First-principles data

## Ba2Pt4InGa3 (P-4m2)
r²SCAN results
N_5d(EF) of Ba in states/(eV·Ba atom): 0.42
N_5d(EF) of Pt in states/(eV·Pt atom): 0.30
N_5s(EF) of In in states/(eV·In atom): 0.076
N_5p(EF) of In in states/(eV·In atom): 0.60
N_4s(EF) of Ga in states/(eV·Ga atom): 0.094
N_4p(EF) of Ga in states/(eV·Ga atom): 0.44

## ordered W0.5Mo0.5Ru3 (P-6m2)
r²SCAN results
Vzz(W): -7.50 ×10²¹ V/m²
electric field gradient asymmetry η at the tungsten nucleus: 0.00
Vzz(Mo): -3.29 ×10²¹ V/m²
electric field gradient asymmetry η at the molybdenum nucleus: 0.00
Mo quadrupolar coupling constant CQ (absolute value): 1.75 MHz
highest ν_NQR(Mo): 0.525 MHz

## Ti2PdAu2 (C2/m)
r²SCAN results
occupation n_3d per Ti atom: 2.8
EF-referenced center of mass of the occupied Ti 3d partial DOS: -2.06 eV
occupation n_4d per Pd atom: 9.3
EF-referenced center of mass of the occupied Pd 4d partial DOS: -3.51 eV
occupation n_5d per Au atom: 9.6
EF-referenced center of mass of the occupied Au 5d partial DOS: -5.31 eV

## AlAu8Ag2 (C2/m)
r²SCAN results
occupation n_4d per Ag atom: 9.9
EF-referenced center of mass of the occupied Ag 4d partial DOS: -4.58 eV
occupation n_5d per Au atom: 9.7
EF-referenced center of mass of the occupied Au 5d partial DOS: -4.58 eV
occupation n_3p per Al atom: 2.4
EF-referenced center of mass of the occupied Al 3p partial DOS: -4.70 eV